DFT results

exit-channel complex of the gas-phase reaction Co(acac)2 + SiH2I2 → Co(acac)I + SiH2IOC(CH3)(CHC(CH3)(O)), quartet; acac: acetylacetonate
functional: ωB97X-D3(BJ)
d(Si–O) for the bond formed by the reaction: 1.71 Å
Si-O MBO (bond formed on reaction): 1.61

first intermediate of hydrolysis of the Si-O bond of the SiO2 cluster model SiF3-OSi(OH)3 in water, 4 further explicit waters, in pure water, associative path; at this point: adduct
functional: B3LYP-D4/C-PCM
Si(central)–O(leaving) bond length: 1.629 Å

second intermediate in the aqueous cleavage of the Si-O bond of Si(C6H5)(OH)2-OSiH3 (a cluster model of a low-k film or a silane's monolayer) by HF2⁻, 3 further explicit waters, etchant at 1 mol/L, associative path; at this point: adduct
functional: B3LYP-D4/C-PCM
Si(central)–O(leaving) bond length: 1.904 Å
interatomic distance between Si and F in the new bond: 1.721 Å
angle of the new bond relative to the bond to the leaving group: 175 deg

fourth transition state in the aqueous cleavage of the Si-O bond of SiF3-OSiH3 (a cluster model of SiO2) by H3PO4, 1 further explicit water, etchant at 1 mol/L, associative path; at this point: H transfer
functional: B3LYP-D4/C-PCM
Si(central)–O(leaving) bond length: 1.927 Å
imaginary frequency magnitude: 481 cm⁻¹

second transition state in the aqueous cleavage of the Si-O bond of Si(OH)3-OSi(CH3)3 (a cluster model of a silylated oxide or low-k film) by HF2⁻, 3 further explicit waters, etchant at 1 mol/L, associative path; at this point: Si-O breaks
functional: B3LYP-D4/C-PCM
Si(central)–O(leaving) bond length: 2.228 Å
imaginary frequency magnitude: 116 cm⁻¹

first intermediate in the aqueous cleavage of the Si-O bond of Si(OSiH3)(OH)2-OH (a cluster model of SiO2) by HF with H3PO4, 3 further explicit waters, etchant at 1 mol/L, its parts already together, associative path; at this point: adduct
functional: B3LYP-D4/C-PCM
Si(central)–O(leaving) bond length: 1.694 Å
interatomic distance between Si and F in the new bond: 1.744 Å
angle of the new bond relative to the bond to the leaving group: 89 deg

the second transition state in the aqueous cleavage of the Si-O bond of Si(CH3)(OH)2-OSiH3 (a cluster model of a low-k organosilicate) by acid hydrolysis with H3O⁺, 6 further explicit waters, etchant at 1 mol/L, associative path; at this point: Si-O breaks
functional: B3LYP-D4/C-PCM
Si(central)–O(leaving) bond length: 2.265 Å
imaginary frequency magnitude: 125 cm⁻¹

Int2 (Si(OSiH3)F2-OSiH3 + H3PO4, Si–O cleavage, SiO2 cluster model, aq.), 6 further explicit waters, etchant at 1 mol/L, associative path; at this point: adduct
functional: B3LYP-D4/C-PCM
Si(central)–O(leaving) bond length: 1.961 Å

first transition state in the aqueous cleavage of the Si-O bond of Si(OH)2-O in the ring Si(OH)2O(SiH2O)4 (a cluster model of SiO2) by OH⁻ with N(CH3)4⁺, 3 further explicit waters, etchant at 1 mol/L, its parts already together, associative path; at this point: Si-O forms and H transfer
functional: B3LYP-D4/C-PCM
Si(central)–O(leaving) bond length: 1.673 Å
imaginary frequency magnitude: 167 cm⁻¹
d(Si–O) of the forming bond: 2.452 Å
angle between the incoming and leaving groups at the reaction center: 175 deg

first transition state in the aqueous cleavage of the Si-O bond of Si(OH)3-OB(OH)3⁻ (a cluster model of borosilicate glass) by H2PO4⁻, 3 further explicit waters, etchant at 1 mol/L, associative path; at this point: Si-O forms and H transfer
functional: B3LYP-D4/C-PCM
remark: continuum solvation is poor at so high a charge
Si(central)–O(leaving) bond length: 1.691 Å
imaginary frequency magnitude: 709 cm⁻¹
d(Si–O) of the forming bond: 1.943 Å
angle between the incoming and leaving groups at the reaction center: 87 deg

first transition state in the aqueous cleavage of the Si-O bond of Si(CH3)2(OH)-OSiH3 (a cluster model of a low-k organosilicate) by HF with H3PO4, 3 further explicit waters, etchant at 1 mol/L, its parts already together, associative path; at this point: Si-F forms and 2 H transfers
functional: B3LYP-D4/C-PCM
Si(central)–O(leaving) bond length: 1.733 Å
imaginary frequency magnitude: 514 cm⁻¹
d(Si–F) of the forming bond: 1.973 Å
angle between the incoming and leaving groups at the reaction center: 168 deg

reactant-side complex (Si(OCH3)3(CH2CH2CH3) + SiCl(OSiH3)3 → SiCl(OCH3)2(CH2CH2CH3) + Si(OCH3)(OSiH3)3, gas phase), singlet; second reactant: a molecular model of a chloride; surface modeled: silica
functional: ωB97X-D3(BJ)
Si–O distance (bond broken in the reaction): 1.65 Å
bond order (Mayer) of the Si–O bond broken on going from reactants to products: 1.10
Si–Cl distance (bond broken in the reaction): 2.06 Å
bond order (Mayer) of the Si–Cl bond broken on going from reactants to products: 1.10
d(Si–Cl) for the bond formed by the reaction: 4.87 Å
Si-Cl MBO (bond formed on reaction): 0.00

the second transition state in the aqueous cleavage of the Si-O bond of Si(OSiH3)F2-OSiH3 (a cluster model of SiO2) by HF2⁻, 6 further explicit waters, etchant at 1 mol/L, associative path; at this point: Si-F forms and H transfer
functional: B3LYP-D4/C-PCM
Si(central)–O(leaving) bond length: 1.664 Å
imaginary frequency magnitude: 97 cm⁻¹
d(Si–F) of the forming bond: 2.598 Å
angle between the incoming and leaving groups at the reaction center: 178 deg

intermediate in the aqueous cleavage of the Si-O bond of Si(CH2CH2CF3)(CH3)2-OSiH3 (a cluster model of a silylated oxide or low-k film) by OH⁻, 3 further explicit waters, etchant at 1 mol/L, associative path; at this point: adduct
functional: B3LYP-D4/C-PCM
Si(central)–O(leaving) bond length: 1.848 Å

intermediate in the aqueous cleavage of the Si-O bond of Si(OSiH3)(CH3)2-OSiH3 (a cluster model of a low-k organosilicate) by HF with HCl, 3 further explicit waters, etchant at 1 mol/L, its parts already together, associative path; at this point: adduct
functional: B3LYP-D4/C-PCM
Si(central)–O(leaving) bond length: 2.090 Å
interatomic distance between Si and F in the new bond: 1.776 Å
angle of the new bond relative to the bond to the leaving group: 174 deg

first intermediate in the aqueous cleavage of the Si-O bond of Si(OSiH3)3-OSiH3 (a cluster model of SiO2) by two HF, 3 further explicit waters, etchant at 1 mol/L, its parts already together, associative path; at this point: adduct
functional: B3LYP-D4/C-PCM
Si(central)–O(leaving) bond length: 1.661 Å
interatomic distance between Si and F in the new bond: 1.756 Å
angle of the new bond relative to the bond to the leaving group: 89 deg

first transition state (TS1) for OH⁻ attack on Si(OSiH3)(OH)2-OSiH3 (a cluster representing SiO2) leading to Si–O bond rupture in water, 1 further explicit water, etchant at 1 mol/L, associative path; at this point: Si-O forms and H transfer
functional: B3LYP-D4/C-PCM
Si(central)–O(leaving) bond length: 1.675 Å
imaginary frequency magnitude: 211 cm⁻¹
d(Si–O) of the forming bond: 2.368 Å
angle between the incoming and leaving groups at the reaction center: 174 deg

the second transition state in the aqueous cleavage of the Si-O bond of Si(OH)3-OGe(OH)3 (a cluster model of SiGe's oxide) by HF2⁻ with NH4⁺, 3 further explicit waters, etchant at 1 mol/L, its parts already together, associative path; at this point: H transfer
functional: B3LYP-D4/C-PCM
Si(central)–O(leaving) bond length: 1.852 Å
imaginary frequency magnitude: 185 cm⁻¹

second transition state in the aqueous cleavage of the Si-O bond of Si(NH2)2(OH)-OSiH3 (a cluster model of silicon oxynitride) by OH⁻ with N(CH3)4⁺, 3 further explicit waters, etchant at 1 mol/L, its parts already together, associative path; at this point: Si-O breaks
functional: B3LYP-D4/C-PCM
Si(central)–O(leaving) bond length: 2.399 Å
imaginary frequency magnitude: 153 cm⁻¹

fourth transition state in the aqueous cleavage of the Si-O bond of SiF3-OHf(OH)3 (a cluster model of a silicate of Hf) by HF, 3 further explicit waters, etchant at 1 mol/L, associative path; at this point: H transfer
functional: B3LYP-D4/C-PCM
Si(central)–O(leaving) bond length: 1.825 Å
imaginary frequency magnitude: 500 cm⁻¹

intermediate in the aqueous cleavage of the Si-O bond of Si(CH3)(OH)2-OH (a cluster model of a low-k organosilicate) by acid hydrolysis with H3O⁺, 3 further explicit waters, etchant at 1 mol/L, associative path; at this point: adduct
functional: B3LYP-D4/C-PCM
Si(central)–O(leaving) bond length: 1.874 Å

Int-1 of the acidic (H3O⁺) hydrolysis of Si–O in the SiO2 model cluster Si(OH)F2–OSiH3 (aqueous), 2 further explicit waters, etchant at 1 mol/L, associative path; at this point: adduct
functional: B3LYP-D4/C-PCM
Si(central)–O(leaving) bond length: 1.629 Å

second intermediate in the aqueous cleavage of the Si-O bond of Si(CH3)(OH)2-OSi(OH)3 (a cluster model of a low-k organosilicate) by HF with HCl, 3 further explicit waters, etchant at 1 mol/L, its parts already together, associative path; at this point: adduct
functional: B3LYP-D4/C-PCM
Si(central)–O(leaving) bond length: 1.954 Å
interatomic distance between Si and F in the new bond: 1.683 Å
angle of the new bond relative to the bond to the leaving group: 171 deg

TS2 structure for aqueous-phase Si–O scission of SiF3-OSiH3 (a molecular model of SiO2) by the HF2⁻ anion, 1 further explicit water, etchant at 1 mol/L, associative path; at this point: Si-O forms
functional: B3LYP-D4/C-PCM
Si(central)–O(leaving) bond length: 1.699 Å
imaginary frequency magnitude: 86 cm⁻¹
d(Si–O) of the forming bond: 3.008 Å
angle between the incoming and leaving groups at the reaction center: 72 deg

intermediate in the aqueous cleavage of the Si-O bond of Si(CH3)2(OH)-OSi(OH)3 (a cluster model of a low-k organosilicate) by H3PO4 with H3O⁺, 3 further explicit waters, etchant at 1 mol/L, its parts already together, associative path; at this point: adduct
functional: B3LYP-D4/C-PCM
Si(central)–O(leaving) bond length: 1.657 Å

fourth transition state in the aqueous cleavage of the Si-O bond of Si(OH)3-OSi(OH)3 (a cluster model of SiO2) by HF, 1 further explicit water, etchant at 1 mol/L, associative path; at this point: Si-O breaks
functional: B3LYP-D4/C-PCM
Si(central)–O(leaving) bond length: 2.222 Å
imaginary frequency magnitude: 127 cm⁻¹

INT2 for cleavage of the Si-O bond of the SiO2 model cluster SiF3-OSi(OH)3 by F⁻ in aqueous solution, 4 further explicit waters, etchant at 1 mol/L, associative path; at this point: adduct
functional: B3LYP-D4/C-PCM
Si(central)–O(leaving) bond length: 1.706 Å

the transition state of the gas-phase ligand exchange Si(OCH3)4 + Zn(C2H5)2 → Si(CH2CH3)(OCH3)3 + Zn(C2H5)(CH3O), singlet path
functional: ωB97X-D3(BJ)
bond-breaking Si···O distance: 1.69 Å
Mayer bond order of the breaking Si–O bond: 0.92
bond-breaking Zn···C distance: 2.10 Å
Mayer bond order of the breaking Zn–C bond: 0.54
bond-forming Si···C distance: 2.30 Å
Mayer's bond order for the nascent silicon-carbon bond: 0.61

the third transition state in the aqueous cleavage of the Si-O bond of Si(OH)2-O in the ring Si(OH)2O(SiH2O)4 (a cluster model of SiO2) by HF2⁻ with NH4⁺, 3 further explicit waters, etchant at 1 mol/L, its parts already together, associative path; at this point: Si-O breaks
functional: B3LYP-D4/C-PCM
Si(central)–O(leaving) bond length: 2.205 Å
imaginary frequency magnitude: 123 cm⁻¹

second intermediate in the aqueous cleavage of the Si-O bond of Si(CH3)(OH)2-OSi(OH)3 (a cluster model of a low-k organosilicate) by HF2⁻ with NH4⁺, 3 further explicit waters, etchant at 1 mol/L, its parts already together, associative path; at this point: adduct
functional: B3LYP-D4/C-PCM
Si(central)–O(leaving) bond length: 1.740 Å
interatomic distance between Si and F in the new bond: 1.773 Å
angle of the new bond relative to the bond to the leaving group: 171 deg

second transition state in the aqueous cleavage of the Si-O bond of Si((CH2)3NH2)(OH)2-OSiH3 (a cluster model of a low-k film or a silane's monolayer) by acid hydrolysis with H3O⁺, 3 further explicit waters, etchant at 1 mol/L, associative path; at this point: H transfer
functional: B3LYP-D4/C-PCM
Si(central)–O(leaving) bond length: 1.782 Å
imaginary frequency magnitude: 478 cm⁻¹

the second intermediate in the aqueous cleavage of the Si-O bond of Si(OH)F2-OSiH3 (a cluster model of SiO2) by acid hydrolysis with H3O⁺, 1 further explicit water, etchant at 1 mol/L, associative path; at this point: adduct
functional: B3LYP-D4/C-PCM
Si(central)–O(leaving) bond length: 1.873 Å